Simulation summary

With r2SCAN, we obtain for monoclinic Y5Pt2O12 (C2/m) (remark: the magnetic order is undecided) a net moment of 0.05 μB/atom.